In6GaAlN8 (Cm), neutral N vacancy (site 4 of 8), 32-atom cell, from the pure elements by r2SCAN+D3(BJ)-ATM (remark: doubtful: it includes the strain energy of another functional's geometry) => E$_{form}$ 2.53 eV
double perovskite Ca$_{2}$NiWO$_{6}$(010) slab, 11.0 Å thin film by r2SCAN+rVV10 => total magnetic moment per atom 0.20 μB per atom
monoclinic ordered In$_{0.5}$Ga$_{0.5}$S (Cm), freestanding sheet, 1-layer-thick film by r2SCAN+D3(BJ) (remark: doubtful) => conduction band minimum below the vacuum level 3.48 eV
cubic Nb$_{6}$PtAl (Pm$\bar{3}$), Zn replacing Al (Zn$_{Al}$), 1/4 substitution by DFT (LDA) => density of states N(E) averaged over approximately E$_{F}$ ± 0.4 eV 1.161 states/eV per atom
tetragonal MgPt$_{5}$Pd$_{2}$(100) slab (I4/mmm), 9.7 Å thin film by r2SCAN+SOC => computed E$_{g}$ 0.00 eV
orthorhombic calcium tin oxide(100) slab, 11.4 Å thin film by DFT-PBEsol => specific surface energy 1.35 J/m²
monoclinic Mg$_{3}$Hf$_{2}$TiN$_{6}$ (C2/m) by hybrid DFT (HSE06) => cell parameter a 13.58 angstrom, unit-cell edge length b 3.125 angstrom, length of lattice vector c 6.221 angstrom, density ρ 7.249 g/cm³, average nearest-neighbor distance 2.152 angstrom, angle between the a and c axes of the conventional cell 102.9 °
tetragonal YZnNiGe$_{2}$(100) slab (I$\bar{4}$m2), 6.0 Å thin film by r2SCAN+rVV10 => specific surface energy 1.61 J/m²
cubic WMn$_{4}$Ru (F$\bar{4}$3m), Hf replacing W (Hf$_{W}$), 1/4 substitution by DFT (LDA) (remark: doubtful: the average over energy may be far from the value at the Fermi level itself, and can even change the other way) => density of states N(E) averaged over approximately E$_{F}$ ± 0.4 eV 1.175 states/eV per atom
triclinic IrBiSb (P$\bar{1}$), neutral Bi-on-Sb antisite (Bi$_{Sb}$), 36-atom cell, chemical potentials of the pure elements by DFT-PBEsol => E$_{form}$ 0.62 eV
LiYbCu2P2 (P-3m1), neutral P-on-Cu antisite, 24-atom cell by DFT-PBEsol => density of states N(E) averaged over approximately E$_{F}$ ± 0.4 eV 1.450 states/eV per atom
tetragonal Mg$_{2}$In$_{9}$Bi (P4/mmm), Cd replacing Mg (Cd$_{Mg}$), 1/4 substitution by mBEEF => density of states N(E) averaged over approximately E$_{F}$ ± 0.4 eV 0.418 states/eV per atom
tetragonal Hf$_{5}$Ru$_{3}$ (P4/mmm) by MS-PBEl => density of states N(E) averaged over approximately E$_{F}$ ± 0.4 eV 0.707 states/eV per atom
triclinic BaLa$_{8}$Ir$_{4}$ (P$\bar{1}$), neutral N interstitial defect (N$_{i}$), 26 atoms per supercell by hybrid DFT (HSE06) => density of states N(E) averaged over approximately E$_{F}$ ± 0.4 eV 0.621 states/eV per atom
monoclinic PdSO$_{4}$ (palladium(II) sulfate) (C2/c), H replacing O (H$_{O}$) (site 2 of 2), 1/32 substitution by DFT-PBEsol => cell parameter a 7.347 angstrom, unit-cell edge length b 6.379 angstrom, length of lattice vector c 7.589 angstrom, average distance from the dopant atom to the nearest neighboring atom 1.565 angstrom, change in cell volume per atom 0.379 %
cubic MnRuCoGa (F$\bar{4}$3m), neutral Ru-on-Co antisite (Ru$_{Co}$), 32 atoms per supercell by DFT (r2SCAN) (remark: doubtful) => mean outward displacement of first-shell atoms from the defect site 0.045 angstrom, maximum displacement of a host atom from its unrelaxed position 0.049 angstrom